DFT results

According to rev-vdW-DF2//r2SCAN+rVV10, a neutral Pb atom on Ge's site in Ge(001) surface with a 2×1 surface unit cell and H termination (surface cell area 1.28 nm²) (remark: r2SCAN+rVV10 missed its lab check) has a layer-9-to-layer-6 segregation energy, negative values favour segregation of -0.02 eV.
According to HSE06-D3(BJ)//r2SCAN+rVV10, a neutral S atom on Si's site in clean silicon (001) surface with a 2×1 reconstruction (surface cell area 2.36 nm²) (remark: r2SCAN+rVV10 missed its lab check; its electronic state is in doubt; the dopant has lost some of that site's bonds; the reference's carrier lies at the surface, so it depends on that one's depth) has a layer-9-to-layer-6 segregation energy, negative values favour segregation of -0.24 eV.